DFT results

| Crystal | Symmetry | Method | Result |
|---|---|---|---|
| ScZrN2 | P63/mmc, #194 | r²SCAN+rVV10 | E_form -2.12 eV/atom |
| Ta2MoCo20B6 | Fm-3m | r²SCAN | average volume per atom 10.0 Å^3/atom |